Calculations on an isolated pair of neutral Br and Bi atoms (lowest electronic state found, head-on collision, by centre-of-mass energy) with scalar-relativistic Hartree-Fock (remark: not checked against measurements) yield a distance of closest approach (at 300 eV) of 0.974 Å, a distance of closest approach (at 1000 eV) of 0.721 Å and a distance of closest approach (at 3000 eV) of 0.523 Å. With scalar-relativistic Hartree-Fock, we obtain for an isolated pair of neutral Y and W atoms (lowest electronic state found, head-on collision, by centre-of-mass energy) (remark: not checked against measurements) a distance of closest approach (at 300 eV) of 0.944 Å, a distance of closest approach (at 1000 eV) of 0.700 Å and a distance of closest approach (at 3000 eV) of 0.516 Å. With scalar-relativistic MP2, we obtain for the O–W pair (neutral atoms, isolated) (lowest electronic state found, head-on collision, by centre-of-mass energy) (remark: not checked against measurements; lacks spin-orbit coupling, which matters here) a distance of closest approach (at 1 eV) of 1.284 Å, a distance of closest approach (at 3 eV) of 1.255 Å, a distance of closest approach (at 10 eV) of 1.180 Å, a distance of closest approach (at 30 eV) of 1.053 Å and a distance of closest approach (at 100 eV) of 0.861 Å. Calculations on the Mn–Rb pair (neutral atoms, isolated) (lowest electronic state found, head-on collision, by centre-of-mass energy) with scalar-relativistic CCSD(T) (remark: not checked against measurements; less sure, as one determinant describes the pair poorly) yield a distance of closest approach (at 3 eV) of 2.172 Å and a distance of closest approach (at 10 eV) of 1.651 Å. With scalar-relativistic ωB97M-V, we obtain for the H–Cs pair (neutral atoms, isolated) (lowest electronic state found, head-on collision, by centre-of-mass energy) (remark: not checked against measurements) a distance of closest approach (at 1000 eV) of 0.214 Å and a distance of closest approach (at 3000 eV) of 0.1138 Å. With scalar-relativistic CCSD(T), we obtain for the F–Zr pair (neutral atoms, isolated) (lowest electronic state found, head-on collision, by centre-of-mass energy) (remark: not checked against measurements) a distance of closest approach (at 1 eV) of 1.383 Å, a distance of closest approach (at 3 eV) of 1.342 Å, a distance of closest approach (at 10 eV) of 1.240 Å, a distance of closest approach (at 30 eV) of 1.077 Å, a distance of closest approach (at 100 eV) of 0.856 Å and a distance of closest approach (at 300 eV) of 0.661 Å. With scalar-relativistic PBE0, we obtain for the Na–K pair (neutral atoms, isolated) (lowest electronic state found, head-on collision, by centre-of-mass energy) (remark: not checked against measurements) a distance of closest approach (at 1 eV) of 2.178 Å, a distance of closest approach (at 3 eV) of 1.848 Å, a distance of closest approach (at 10 eV) of 1.501 Å, a distance of closest approach (at 30 eV) of 1.204 Å, a distance of closest approach (at 100 eV) of 0.855 Å and a distance of closest approach (at 300 eV) of 0.608 Å. With scalar-relativistic Hartree-Fock, we obtain for the Y–Ag pair (neutral atoms, isolated) (lowest electronic state found, head-on collision, by centre-of-mass energy) (remark: not checked against measurements) a distance of closest approach (at 1000 eV) of 0.683 Å and a distance of closest approach (at 3000 eV) of 0.4814 Å. Calculations on the F–Tc pair (neutral atoms, isolated) (lowest electronic state found, head-on collision, by centre-of-mass energy) with scalar-relativistic CCSD(T) (remark: not checked against measurements) yield a distance of closest approach (at 1 eV) of 1.441 Å, a distance of closest approach (at 3 eV) of 1.389 Å, a distance of closest approach (at 10 eV) of 1.257 Å, a distance of closest approach (at 30 eV) of 1.074 Å, a distance of closest approach (at 100 eV) of 0.848 Å and a distance of closest approach (at 300 eV) of 0.657 Å. With scalar-relativistic LDA, we obtain for an isolated pair of neutral Ne and K atoms (lowest electronic state found, head-on collision, by centre-of-mass energy) (remark: not checked against measurements) a distance of closest approach (at 1000 eV) of 0.3829 Å and a distance of closest approach (at 3000 eV) of 0.2336 Å. Calculations on the O–Ir pair (neutral atoms, isolated) (lowest electronic state found, head-on collision, by centre-of-mass energy) with scalar-relativistic MP2 (remark: not checked against measurements) yield a distance of closest approach (at 300 eV) of 0.683 Å, a distance of closest approach (at 1000 eV) of 0.4859 Å and a distance of closest approach (at 3000 eV) of 0.3297 Å. Calculations on the K–Mo pair (neutral atoms, isolated) (lowest electronic state found, head-on collision, by centre-of-mass energy) with scalar-relativistic ωB97M-V (remark: not checked against measurements) yield a distance of closest approach (at 1000 eV) of 0.565 Å and a distance of closest approach (at 3000 eV) of 0.3862 Å. Calculations on the Ne–Cs pair (neutral atoms, isolated) (lowest electronic state found, head-on collision, by centre-of-mass energy) with scalar-relativistic LDA (remark: not checked against measurements; the basis may hold a barely bound electron too tightly) yield a distance of closest approach (at 3000 eV) of 0.3384 Å. With scalar-relativistic r2SCAN, we obtain for the Tc–Au pair (neutral atoms, isolated) (lowest electronic state found, head-on collision, by centre-of-mass energy) (remark: not checked against measurements; r2SCAN's free Tc atom has a configuration that isn't the lowest in CCSD(T)) a distance of closest approach (at 1 eV) of 1.949 Å, a distance of closest approach (at 3 eV) of 1.866 Å, a distance of closest approach (at 10 eV) of 1.692 Å, a distance of closest approach (at 30 eV) of 1.472 Å and a distance of closest approach (at 100 eV) of 1.203 Å. Calculations on the Nb–In pair (neutral atoms, isolated) (lowest electronic state found, head-on collision, by centre-of-mass energy) with scalar-relativistic CCSD(T) (remark: not checked against measurements) yield a distance of closest approach (at 1 eV) of 2.129 Å, a distance of closest approach (at 3 eV) of 2.009 Å, a distance of closest approach (at 30 eV) of 1.506 Å, a distance of closest approach (at 100 eV) of 1.200 Å, a distance of closest approach (at 300 eV) of 0.937 Å and a distance of closest approach (at 1000 eV) of 0.698 Å. Calculations on the Kr–Sb pair (neutral atoms, isolated) (lowest electronic state found, head-on collision, by centre-of-mass energy) with scalar-relativistic Hartree-Fock (remark: not checked against measurements) yield a distance of closest approach (at 1 eV) of 2.919 Å, a distance of closest approach (at 3 eV) of 2.454 Å, a distance of closest approach (at 10 eV) of 1.912 Å, a distance of closest approach (at 30 eV) of 1.569 Å, a distance of closest approach (at 100 eV) of 1.221 Å and a distance of closest approach (at 300 eV) of 0.940 Å. With scalar-relativistic CCSD(T), we obtain for the Cu–Pt pair (neutral atoms, isolated) (lowest electronic state found, head-on collision, by centre-of-mass energy) (remark: not checked against measurements; lacks spin-orbit coupling, which matters here; less sure, as one determinant describes the pair poorly) a distance of closest approach (at 30 eV) of 1.353 Å. With scalar-relativistic ωB97M-V, we obtain for the F–Hf pair (neutral atoms, isolated) (lowest electronic state found, head-on collision, by centre-of-mass energy) (remark: not checked against measurements; lacks spin-orbit coupling, which matters here) a distance of closest approach (at 1 eV) of 1.388 Å, a distance of closest approach (at 3 eV) of 1.351 Å, a distance of closest approach (at 10 eV) of 1.257 Å, a distance of closest approach (at 30 eV) of 1.105 Å and a distance of closest approach (at 100 eV) of 0.888 Å. With scalar-relativistic CCSD(T), we obtain for the K–Sc pair (neutral atoms, isolated) (lowest electronic state found, head-on collision, by centre-of-mass energy) (remark: not checked against measurements) a distance of closest approach (at 1 eV) of 2.507 Å, a distance of closest approach (at 3 eV) of 2.038 Å, a distance of closest approach (at 10 eV) of 1.648 Å, a distance of closest approach (at 30 eV) of 1.318 Å, a distance of closest approach (at 100 eV) of 0.971 Å and a distance of closest approach (at 300 eV) of 0.723 Å. With scalar-relativistic MP2, we obtain for the Si–Hg pair (neutral atoms, isolated) (lowest electronic state found, head-on collision, by centre-of-mass energy) (remark: not checked against measurements) a distance of closest approach (at 1000 eV) of 0.583 Å. Calculations on the Si–Mn pair (neutral atoms, isolated) (lowest electronic state found, head-on collision, by centre-of-mass energy) with scalar-relativistic ωB97M-V (remark: not checked against measurements) yield a distance of closest approach (at 1 eV) of 1.760 Å, a distance of closest approach (at 3 eV) of 1.633 Å, a distance of closest approach (at 10 eV) of 1.397 Å, a distance of closest approach (at 30 eV) of 1.154 Å, a distance of closest approach (at 100 eV) of 0.898 Å and a distance of closest approach (at 300 eV) of 0.674 Å. With scalar-relativistic r2SCAN, we obtain for the Sr–Hg pair (neutral atoms, isolated) (lowest electronic state found, head-on collision, by centre-of-mass energy) (remark: not checked against measurements) a distance of closest approach (at 1 eV) of 2.620 Å, a distance of closest approach (at 3 eV) of 2.259 Å, a distance of closest approach (at 10 eV) of 1.875 Å, a distance of closest approach (at 30 eV) of 1.545 Å, a distance of closest approach (at 100 eV) of 1.227 Å and a distance of closest approach (at 300 eV) of 0.972 Å. With scalar-relativistic MP2, we obtain for the Be–Pd pair (neutral atoms, isolated) (lowest electronic state found, head-on collision, by centre-of-mass energy) (remark: not checked against measurements) a distance of closest approach (at 1 eV) of 1.409 Å, a distance of closest approach (at 3 eV) of 1.331 Å, a distance of closest approach (at 10 eV) of 1.177 Å, a distance of closest approach (at 30 eV) of 0.989 Å, a distance of closest approach (at 100 eV) of 0.763 Å and a distance of closest approach (at 300 eV) of 0.549 Å. Calculations on the O–Cl pair (neutral atoms, isolated) (lowest electronic state found, head-on collision, by centre-of-mass energy) with scalar-relativistic PBE0 (remark: not checked against measurements) yield a distance of closest approach (at 1 eV) of 1.222 Å, a distance of closest approach (at 3 eV) of 1.171 Å, a distance of closest approach (at 10 eV) of 1.066 Å, a distance of closest approach (at 30 eV) of 0.924 Å, a distance of closest approach (at 100 eV) of 0.738 Å and a distance of closest approach (at 300 eV) of 0.543 Å. Calculations on an isolated system of two neutral chromium atoms (lowest electronic state found, head-on collision, by centre-of-mass energy) with scalar-relativistic Hartree-Fock (remark: not checked against measurements) yield a distance of closest approach (at 10 eV) of 1.460 Å, a distance of closest approach (at 30 eV) of 1.152 Å, a distance of closest approach (at 100 eV) of 0.887 Å, a distance of closest approach (at 300 eV) of 0.690 Å, a distance of closest approach (at 1000 eV) of 0.508 Å and a distance of closest approach (at 3000 eV) of 0.3418 Å. Calculations on the Sc–Mn pair (neutral atoms, isolated) (lowest electronic state found, head-on collision, by centre-of-mass energy) with scalar-relativistic MP2 (remark: not checked against measurements) yield a distance of closest approach (at 100 eV) of 0.882 Å, a distance of closest approach (at 300 eV) of 0.690 Å, a distance of closest approach (at 1000 eV) of 0.4998 Å and a distance of closest approach (at 3000 eV) of 0.334 Å. With scalar-relativistic PBE0, we obtain for the Li–Zn pair (neutral atoms, isolated) (lowest electronic state found, head-on collision, by centre-of-mass energy) (remark: not checked against measurements) a distance of closest approach (at 1000 eV) of 0.266 Å and a distance of closest approach (at 3000 eV) of 0.1576 Å. Calculations on an isolated pair of neutral Ni and Re atoms (lowest electronic state found, head-on collision, by centre-of-mass energy) with scalar-relativistic CCSD(T) (remark: not checked against measurements; lacks spin-orbit coupling, which matters here) yield a distance of closest approach (at 10 eV) of 1.515 Å and a distance of closest approach (at 30 eV) of 1.306 Å. Calculations on the Li–Hf pair (neutral atoms, isolated) (lowest electronic state found, head-on collision, by centre-of-mass energy) with scalar-relativistic r2SCAN (remark: not checked against measurements; lacks spin-orbit coupling, which matters here) yield a distance of closest approach (at 1 eV) of 1.883 Å, a distance of closest approach (at 3 eV) of 1.609 Å, a distance of closest approach (at 10 eV) of 1.273 Å, a distance of closest approach (at 30 eV) of 1.012 Å and a distance of closest approach (at 100 eV) of 0.741 Å. With scalar-relativistic MP2, we obtain for the O–Pb pair (neutral atoms, isolated) (lowest electronic state found, head-on collision, by centre-of-mass energy) (remark: not checked against measurements) a distance of closest approach (at 300 eV) of 0.724 Å and a distance of closest approach (at 1000 eV) of 0.507 Å. Calculations on an isolated pair of neutral P and Hf atoms (lowest electronic state found, head-on collision, by centre-of-mass energy) with scalar-relativistic ωB97M-V (remark: not checked against measurements; lacks spin-orbit coupling, which matters here) yield a distance of closest approach (at 1 eV) of 1.735 Å, a distance of closest approach (at 3 eV) of 1.672 Å, a distance of closest approach (at 10 eV) of 1.524 Å, a distance of closest approach (at 30 eV) of 1.310 Å, a distance of closest approach (at 100 eV) of 1.041 Å and a distance of closest approach (at 300 eV) of 0.801 Å. Calculations on the Pt–Bi pair (neutral atoms, isolated) (lowest electronic state found, head-on collision, by centre-of-mass energy) with scalar-relativistic Hartree-Fock (remark: not checked against measurements; lacks spin-orbit coupling, which matters here) yield a distance of closest approach (at 1 eV) of 2.217 Å, a distance of closest approach (at 3 eV) of 2.067 Å, a distance of closest approach (at 10 eV) of 1.839 Å, a distance of closest approach (at 30 eV) of 1.605 Å and a distance of closest approach (at 100 eV) of 1.327 Å.